DFT results

the dissociation of adsorbed O3 into adsorbed O2 and O on O-precovered Ir(111) (5.8 O atoms per nm²) (1.03 nm² cell) was studied in rev-vdW-DF2 (remark: not checked against measurements; an adsorbed state may be short-lived; it may split as it lands), where its Δ_rE for separately adsorbed species equals -1.77 eV.
Ni(CH3N(CH3)CH2C(CH3)O) adsorbed on Ni-terminated δ-Ni2Si(100) (axes b < a < c) was studied in optB88-vdW//rev-vdW-DF2 (remark: the same calculation in rev-vdW-DF2 missed its lab check), where its formation energy with Ni(s), CH4(g), H2O(g), NH3(g) and H2(g) as reference species equals 3.25 eV.